First-principles data

r2SCAN-D4//PBE0-D3(BJ) run on gas-phase reaction Ti(C5Me5)(OMe)3 + NH3 → Ti(C5Me5)(NH2)(OMe)2 + MeOH (remark: not checked against measurements; the saddle lies below the separated products; the barrier from the reactants' complex may be much higher) finished: H_TS − ΣH(separated reactants) at 298 K, one step = 48.7 kJ mol⁻¹
ωB97M-V run on gas-phase reaction SbBr3 + NH3 → SbBr2(NH2) + HBr (remark: not checked against measurements; the saddle lies below the separated products; the barrier from the reactants' complex may be much higher) finished: H_TS − ΣH(separated reactants) at 298 K, one step = 54.6 kJ mol⁻¹, ΔG^‡ at 298 K, 1 bar for one step, referenced to isolated reactants = 96 kJ mol⁻¹, ΔG^‡ at 500 K, 1 bar for one step, referenced to isolated reactants = 125 kJ mol⁻¹, ΔG^‡ at 700 K, 1 bar for one step, referenced to isolated reactants = 153 kJ mol⁻¹, ΔS_act at 298 K, 1 bar (one step, reactants at infinite separation) = -138 J/(mol K)